* SrCaAuSb (space group F-43m, no. 216): DFT-r2SCAN volume 28.5 Å³ per atom